Computed values

formula	space group	measured	method	result
potassium chloride	P6₃/mmc, No. 194	KCl (Fm-3m): formation enthalpy = -436.75 kJ/mol, or -2.2633 eV/atom (298.15 K)	DFT-r2SCAN	heat of formation -2.21 eV atom⁻¹
ScGa₇P₈	F4̄3m, No. 216	-	r2SCANh	net magnetization 0.00 μB/atom
TiNb3V7Mo	Cm	-	DFT-r2SCAN	D_calc 7.08 g/cm^3; energy relative to competing phases 22 meV/atom; E_coh 5.22 eV atom⁻¹; electronic DOS g(EF) 0.92 per eV per atom
beryllium chromite	Fd3̄m, No. 227	-	r2SCAN+U	compression modulus 212 GPa